clean W(110) surface, reaction Mo(CO)6 → Mo(CO)5* + CO* at a full inhibitor layer of acetylacetone (enol) (bound by Hacac → C5H7O2* + ½ H2; 2.7 per nm²), less one molecule per cell,, 1.48 nm² cell; rev-vdW-DF2//r²SCAN+rVV10 (remark: not checked against measurements); transition-state energy (relative to the separated reactants) -4.32 eV; activation barrier (from the adsorbed state) 0.49 eV; shift of the transition-state energy by the inhibitor (inhibited less uninhibited surface, each at its best site) 0.52 eV; reaction energy (from the separated reactants to the adsorbed products) -4.32 eV
clean Ru(0001) surface, reaction Ru(tmm)(CO)3 → C7H5O3Ru* + H* (by C-H scission; Ru(tmm)(CO)3 = tricarbonyl(trimethylenemethane)ruthenium) at a full inhibitor layer of bis(dimethylamino)dimethylsilane (bound by SiMe2(NMe2)2 → SiC6H17N2* + ½ H2; 1.9 per nm²), 1.57 nm² cell; optB88-vdW//r²SCAN+rVV10 (remark: not checked against measurements; an unconfirmed saddle; the inhibitors move aside, over an unknown barrier); transition-state energy (relative to the separated reactants) 0.60 eV; activation barrier (from the adsorbed state) 1.23 eV; shift of the transition-state energy by the inhibitor (inhibited less uninhibited surface, each at its best site) 3.33 eV
pristine TiN(100), reaction RuO4 → RuO3* + O* at a full inhibitor layer of benzotriazole (bound by benzotriazole → C6H4N3* + ½ H2; 5.0 per nm²), less one molecule per cell,, 1.78 nm² cell; optB88-vdW//r²SCAN+rVV10 (remark: not checked against measurements; the top may be a constrained point on the way into the layer); transition-state energy (relative to the separated reactants) 0.24 eV; shift of the transition-state energy by the inhibitor (inhibited less uninhibited surface, each at its best site) 6.31 eV
bare Cu(111), reaction Hf(OtBu)4 → Hf(OtBu)3* + OtBu* (Hf(OtBu)4 = tetrakis(tert-butoxo)hafnium) at a full inhibitor layer of butanethiol (bound by BuSH → C4H9S* + ½ H2; 6.1 per nm²), 1.48 nm² cell; r²SCAN+rVV10 (remark: not checked against measurements; a higher saddle may lie on the way; a surface atom is drawn up, over an unknown barrier; an inhibitor lifts off the surface, over an unknown barrier; an unconfirmed saddle; includes a rearrangement of the surface; the inhibitors move aside, over an unknown barrier); transition-state energy (relative to the separated reactants) 2.51 eV; activation barrier (from the adsorbed state) 3.07 eV; shift of the transition-state energy by the inhibitor (inhibited less uninhibited surface, each at its best site) 3.54 eV
amorphous Si2N2O, reaction Si-O + HCl → Si-Cl + H-O of one molecule with one Si-O bond, mean over 2 typical bonds; r²SCAN on r²SCAN+rVV10 geometries (remark: barely checked against measurements; a learned potential made the glass; probably about 0.2 eV too low, to judge by coupled cluster on molecules; many such bonds gave no path; the molecule may have easier ways to react; at some sites the attacked bond doesn't fully break); transition-state energy (relative to the free gas and the empty glass) 3.46 eV; activation barrier (from the molecule's lowest state beside the bond) 2.12 eV
amorphous SiO2 surface bearing 4.1 OH groups per nm², reaction O-H* + HfCl4 → O-HfCl3* + HCl at a full inhibitor layer of pivalic acid (bound by tBuCOOH + OH* → C5H9O2* + H2O; 2.8 per nm²), 1.45 nm² cell; HSE06-D3(BJ)//r²SCAN+rVV10 (remark: not checked against measurements; one patch of a glass that a learned potential made; the slab has a lower form); transition-state energy (relative to the separated reactants) -0.52 eV; activation barrier (from the adsorbed state) 0.65 eV; shift of the transition-state energy by the inhibitor (inhibited less uninhibited surface, each at its best site) 0.22 eV; reaction energy (from the separated reactants to the adsorbed products) -0.66 eV; reaction energy (from the separated reactants to the separated products) -0.79 eV
amorphous HfO2 surface bearing 6.7 OH groups per nm², reaction [C4H9N]H* + Hf(NMe2)4 → [C4H9N]Hf(NMe2)3* + HNMe2 (Hf(NMe2)4 = tetrakis(dimethylamido)hafnium) at a full inhibitor layer of butylamine (bound by BuNH2 + OH* → C4H10N* + H2O; 4.2 per nm²), 1.19 nm² cell; rev-vdW-DF2//r²SCAN+rVV10 (remark: not checked against measurements; one patch of a glass that a learned potential made); transition-state energy (relative to the separated reactants) 1.78 eV; activation barrier (from the adsorbed state) 2.43 eV; reaction energy (from the separated reactants to the adsorbed products) 0.91 eV; reaction energy (from the separated reactants to the separated products) 0.57 eV
(0001)-oriented 4H-SiC whose topmost Si atoms each carry one chemisorbed H, reaction Si-H* + MoOCl4 → Si-(MoOCl4·H)*, 0.98 nm² cell; HSE06-D3(BJ)//r²SCAN+rVV10 with a ωB97M-V cluster correction (remark: r2SCAN+rVV10 missed its lab check on barriers; on the hexagonally stacked one of this polytype's two terraces); transition-state energy (relative to the separated reactants) 1.03 eV
a-SiC:H with 42 at.% H (modeled as Si40C44H60), reaction Si-C + H2 → Si-H + H-C of one molecule with one Si-C bond, at one 1.88 Å bond picked as typical, with the attacked Si bonded to 4 C, and the leaving C to 2 H and 2 Si at angles of 107°, 108° and 111° to the bond; r²SCAN on r²SCAN+rVV10 geometries (remark: barely checked against measurements; the glass is a bond-switching model; other bonds change too; probably about 0.2 eV too low, to judge by coupled cluster on molecules); transition-state energy (relative to the free gas and the empty glass) 2.84 eV; activation barrier (from the molecule's lowest state beside the bond) 2.84 eV
fluorine-functionalized amorphous Al2O3 at a coverage of 7.2 F/nm², reaction aniline → NHPh* + H* (by N-H scission), 1.11 nm² cell; HSE06-D3(BJ)//r²SCAN+rVV10 (remark: r2SCAN+rVV10 missed its lab check on barriers; one patch of a glass that a learned potential made; the slab has a lower form); transition-state energy (relative to the separated reactants) -0.21 eV
amorphous organosilicate dielectric (SiCOH) containing one -CH3 group per silicon atom (simulated as Si22C22O33H66), reaction Si-CH3 + HF → Si-F + CH4 of one molecule with one Si-CH3 bond, at one 1.85 Å bond picked for a low transition state, with the attacked Si bonded to 2 O and 2 C, and the leaving C to 3 H and 1 Si at angles of 111°, 111° and 113° to the bond; r²SCAN on r²SCAN+rVV10 geometries (remark: barely checked against measurements; the glass is a bond-switching model; probably about 0.2 eV too low, to judge by coupled cluster on molecules); transition-state energy (relative to the free gas and the empty glass) 1.36 eV; activation barrier (from the molecule's lowest state beside the bond) 1.75 eV
amorphous TiO2 with 4.1 OH per nm², reaction O-H* + Ti(NMe2)4 → O-Ti(NMe2)3* + HNMe2 (Ti(NMe2)4 = tetrakis(dimethylamido)titanium) at a full inhibitor layer of butanethiol (bound by BuSH + OH* → C4H9S* + H2O; 2.7 per nm²), 1.46 nm² cell; HSE06-D3(BJ)//r²SCAN+rVV10 (remark: not checked against measurements; a lower path may exist; a surface atom is drawn up, over an unknown barrier; from a constrained structure, not a true saddle; one patch of a glass that a learned potential made; the top may be a constrained point on the way into the layer); transition-state energy (relative to the separated reactants) -0.56 eV
amorphous ZrO2, reaction Zr-O + H2O → Zr-OH + H-O of one molecule with one Zr-O bond, at one 2.05 Å bond picked as typical, with the attacked Zr bonded to 6 O, and the leaving O to 3 Zr at angles of 99° and 125° to the bond; rev-vdW-DF2 on r²SCAN+rVV10 geometries (remark: barely checked against measurements; a learned potential made the glass; other bonds change too; probably about 0.2 eV too low, to judge by coupled cluster on molecules; the search is unsure in glasses with a metal; the attacked bond doesn't fully break); transition-state energy (relative to the free gas and the empty glass) 1.93 eV
amorphous Si3N4 film surface with NH2 and NH site densities of 4.3 and 4.3 nm⁻², respectively, reaction [C5H9O2]* + MoO2Cl2 → Cl* + [C5H9O2]MoO2Cl at a full inhibitor layer of pivalic acid (bound by tBuCOOH + NH2* → C5H9O2* + NH3; 3.4 per nm²), 1.16 nm² cell; optB88-vdW//r²SCAN+rVV10 (remark: not checked against measurements; a higher saddle may lie on the way; an unconfirmed saddle; its edge-sharing tetrahedra may be unusually reactive; one patch of a glass that a learned potential made; the slab has a lower form); transition-state energy (relative to the separated reactants) 1.83 eV; activation barrier (from the adsorbed state) 2.25 eV
B/P co-doped amorphous silica (3 B and 2 P per 14 Si, Si28B6P4O75 supercell), reaction Si-O + NH3 → Si-NH2 + H-O of one molecule with one Si-O bond, lowest found in a search over such bonds; PBE0-D3(BJ) on r²SCAN+rVV10 geometries (remark: barely checked against measurements; the glass is a bond-switching model; probably about 0.2 eV too low, to judge by coupled cluster on molecules); transition-state energy (relative to the free gas and the empty glass) 0.10 eV
clean Mo(110) surface, reaction SiH2(NEt2)2 → C8H21N2Si* + H* (by C-H scission; SiH2(NEt2)2 = bis(diethylamino)silane), 1.12 nm² cell; rev-vdW-DF2//r²SCAN+rVV10 (remark: r2SCAN+rVV10 missed its lab check on barriers); transition-state energy (relative to the separated reactants) -2.58 eV
amorphous SiCN:H dielectric whose H atomic fraction is 39% (represented by Si36N22C28H54), reaction Si-N + HBr → Si-Br + H-N of one molecule with one Si-N bond, mean over 3 typical bonds; r²SCAN+rVV10 (remark: barely checked against measurements; the glass is a bond-switching model; probably about 0.2 eV too low, to judge by coupled cluster on molecules; many such bonds gave no path); transition-state energy (relative to the free gas and the empty glass) 0.50 eV
amorphous SiCN:H dielectric whose H atomic fraction is 21% (represented by Si46N32C26H28), reaction Si-N + HF → Si-F + H-N of one molecule with one Si-N bond, mean over 2 typical bonds; PBE0-D3(BJ) on r²SCAN+rVV10 geometries (remark: barely checked against measurements; the glass is a bond-switching model; this glass's gap and easiest reactions may be those of defects; probably about 0.2 eV too low, to judge by coupled cluster on molecules; many such bonds gave no path; at some sites the attacked bond doesn't fully break; at some sites a higher saddle may lie on the way); transition-state energy (relative to the free gas and the empty glass) 1.04 eV; activation barrier (from the molecule's lowest state beside the bond) 1.50 eV